Al₄Rb₃KAs₄O₂ [P1] | mBEEF (remark: doubtful) | hole effective mass (harmonic mean over directions): 0.517 mₑ
orthorhombic Y<sub>3</sub>ScIn<sub>2</sub>N<sub>6</sub> [Pmmm] | HSE06 hybrid DFT | hole effective mass (harmonic mean over directions): 0.406 mₑ
triclinic Al<sub>4</sub>B<sub>2</sub>N<sub>2</sub>As<sub>3</sub>P [P1] | MGGAC | hole effective mass (harmonic mean over directions): 0.425 mₑ
kesterite Cu<sub>2</sub>ZnSiS<sub>4</sub> [I-4] | HSE06 hybrid DFT | hole effective mass (harmonic mean over directions): 0.938 mₑ
InGa3Te2Se2 [Cm], sheet, 2 layers | rev-vdW-DF2 | hole effective mass (harmonic mean over directions): 0.223 mₑ
trigonal CsRbMgFeH<sub>6</sub> [P3m1] | DFT (PBEsol) (remark: doubtful) | hole effective mass (harmonic mean over directions): 8.403 mₑ
monoclinic NaAgPbSe<sub>2</sub> [P2/c] | DFT (PBEsol) | hole effective mass (harmonic mean over directions): 0.528 mₑ
triclinic La<sub>3</sub>AuS<sub>6</sub> [P-1] | r2SCAN+SOC (remark: doubtful) | hole effective mass (harmonic mean over directions): 1.029 mₑ
trigonal Mg<sub>2</sub>Ga<sub>2</sub>S<sub>5</sub> [P-3m1], 2D slab, 2 monolayers | DFT-LDA | hole effective mass (harmonic mean over directions): 0.559 mₑ
Ga2Al2PSb3 [Cm] | DFT (PBEsol) | hole effective mass (harmonic mean over directions): 0.133 mₑ | arithmetic mean of the Voigt and Reuss shear moduli: 33.30 GPa | VRH Young's modulus: 84.09 GPa | VRH Poisson's ratio: 0.263 | Vickers hardness predicted by an empirical model: 5.028 GPa
RbNaCdO2 [C2/c] | r2SCAN meta-GGA | hole effective mass (harmonic mean over directions): 1.393 mₑ
monoclinic ScAlO<sub>3</sub> [P2<sub>1</sub>/m] | r2SCAN meta-GGA (remark: doubtful) | hole effective mass (harmonic mean over directions): 2.259 mₑ
CuI [P-3m1] | DFT-LDA | hole effective mass (harmonic mean over directions): 0.683 mₑ [experiment: CuI (γ, F-43m): hole mass = 1.4 m_e]
tetragonal HfGeO<sub>4</sub> [P-42<sub>1</sub>m] | TASK | hole effective mass (harmonic mean over directions): 1.939 mₑ
rhombohedral InGa<sub>3</sub>BP<sub>5</sub> [R3m] | r2SCAN+SOC | hole effective mass (harmonic mean over directions): 0.282 mₑ
Cs6AgAu3I2 [C2] | HSE06 hybrid DFT | hole effective mass (harmonic mean over directions): 2.343 mₑ | ΔH<sub>mix</sub> relative to Cs<sub>3</sub>Au<sub>2</sub>I (C2/c) and Cs<sub>3</sub>Ag<sub>2</sub>I (C2/c): 0.776 meV atom⁻¹
rhombohedral CoCl<sub>3</sub> [R-3], 2D slab, 1L | r2SCAN+rVV10 | hole effective mass (harmonic mean over directions): 4.201 mₑ
triclinic Fe<sub>2</sub>Si<sub>8</sub>As<sub>3</sub>P<sub>5</sub> [P1] | r2SCAN meta-GGA | hole effective mass (harmonic mean over directions): 1.935 mₑ | ΔH<sub>mix</sub> relative to FeSi<sub>4</sub>P<sub>4</sub> (P1) and FeSi<sub>4</sub>As<sub>4</sub> (P1): 10.42 meV atom⁻¹
Sc2C3N6 [R32] | TASK | hole effective mass (harmonic mean over directions): 0.992 mₑ
orthorhombic MgNb<sub>2</sub>S<sub>4</sub> [Pnnm] | DFT (PBEsol) | hole effective mass (harmonic mean over directions): 0.549 mₑ | arithmetic mean of the Voigt and Reuss shear moduli: 59.11 GPa | VRH Young's modulus: 146.1 GPa | VRH Poisson's ratio: 0.236 | polycrystalline longitudinal sound velocity: 6.131 km s⁻¹
K2HgTe2 [C2/m] | DFT-LDA | hole effective mass (harmonic mean over directions): 0.952 mₑ
tetragonal Li<sub>2</sub>TlCl<sub>3</sub> [P-4m2] | r2SCAN+rVV10 | hole effective mass (harmonic mean over directions): 1.658 mₑ
triclinic K<sub>2</sub>Y<sub>2</sub>Si<sub>2</sub>SeS<sub>7</sub> [P1] | DFT (PBEsol) (remark: doubtful) | hole effective mass (harmonic mean over directions): 0.901 mₑ
tetragonal LiAgAl<sub>2</sub>S<sub>4</sub> [I-4] | r2SCAN meta-GGA | hole effective mass (harmonic mean over directions): 1.593 mₑ | arithmetic mean of the Voigt and Reuss shear moduli: 23.39 GPa | VRH Young's modulus: 61.87 GPa | elastic stiffness constant C<sub>11</sub>: 80.01 GPa | elastic stiffness constant C<sub>12</sub>: 43.34 GPa | elastic stiffness constant C<sub>13</sub>: 50.37 GPa
monoclinic InSiTe<sub>3</sub> [C2/m] | rVV10 (remark: doubtful: the gap is so narrow that the bands may be inverted) | hole effective mass (harmonic mean over directions): 0.399 mₑ
monoclinic MgCdHg<sub>4</sub>S<sub>6</sub> [Cm] | v2-sregTM | hole effective mass (harmonic mean over directions): 0.253 mₑ
BiSbSeTe2 [R3m], sheet, 2 layers | rev-vdW-DF2 | hole effective mass (harmonic mean over directions): 1.346 mₑ
NaAgIn2Te4 [I-42m] | r2SCAN+rVV10 | hole effective mass (harmonic mean over directions): 0.293 mₑ
KAlSeS [C2] | SCAN | hole effective mass (harmonic mean over directions): 1.938 mₑ | median photon energy of the optical transitions: 7.262 eV
monoclinic PbCd<sub>3</sub>S<sub>4</sub> [Cm] | N12 | hole effective mass (harmonic mean over directions): 1.029 mₑ
monoclinic MoReS<sub>4</sub> [Pm], 2D slab, 2 monolayers | rev-vdW-DF2 (remark: doubtful: the gap is so narrow that the bands may be inverted) | hole effective mass (harmonic mean over directions): 0.834 mₑ
Na2Tl3Br5 [C2/m] | r2SCAN meta-GGA | hole effective mass (harmonic mean over directions): 1.039 mₑ